First-principles data

MgLaCuGa2 (I-4m2) / SG4 (remark: doubtful: it includes the strain energy of another functional's geometry) / formation energy: -0.42 eV per atom
WTiO4 (I-4m2) / hybrid DFT (HSE06) (remark: doubtful: it includes the strain energy of another functional's geometry) / formation energy: -2.36 eV per atom
Sr4SiGeO8 (Cmmm) / hybrid DFT (HSE06) / formation energy: -2.73 eV per atom
Al3Ga3PAs2Sb3 (Cm) / MACE-MPA-0 (machine-learned potential) / formation energy: -0.27 eV per atom
GaAlS3 (R3c) / WC (remark: doubtful: it includes the strain energy of another functional's geometry) / formation energy: -0.85 eV per atom
LaZn2In (Pmma) / SevenNet-l3i5 (machine-learned potential) / formation energy: -0.42 eV per atom
YSc2GaO (Cmcm) / MACE-MPA-0 (machine-learned potential) / formation energy: -1.50 eV per atom
FeTa2O6 (C2/m) / DFT (r2SCAN) / formation energy: -2.66 eV per atom
Tl2Cu2SnSe4 (Fmm2) / r2SCAN+SOC (remark: doubtful: it includes the strain energy of another functional's geometry) / formation energy: -0.34 eV per atom
cubic Y2O3 / MACE-MPA-0+D3(BJ) (machine-learned potential) / formation energy: -3.79 eV per atom [measured: formation enthalpy = -1906.7 kJ/mol]
Ti2MoSb (P4/mmm) / optB88-vdW (remark: doubtful: it includes the strain energy of another functional's geometry) / formation energy: -0.25 eV per atom
In5NAsPSb2 (Pm) / TM (remark: doubtful: it includes the strain energy of another functional's geometry) / formation energy: 0.11 eV per atom
AgCu4 (P4/mmm) / hybrid DFT (HSE06) (remark: doubtful: it includes the strain energy of another functional's geometry) / formation energy: 0.06 eV per atom
Zr2Ti2Fe2As3 (Amm2) / PET-OMat-S (machine-learned potential) (remark: doubtful: it relaxed to a cell whose proportions differ from the given one's by over 8%) / formation energy: -0.77 eV per atom
Ag4Hg2Sn2Se7S (Pm) / DFT (PBEsol) / formation energy: -0.21 eV per atom
In6Ga2PtO8 (Fm-3m) / DFT (r2SCAN) / formation energy: -1.67 eV per atom